Simulation summary

* cubic Rb2NaCoCl6 in #225: PBE formation energy -1.42 eV per atom
* hexagonal TaRhSn in #189: r²SCAN formation energy -0.23 eV per atom
* rhombohedral TiNbC2 in #166: r²SCAN formation energy -0.84 eV per atom
* calcite-type gallium borate: PBE formation energy -2.09 eV per atom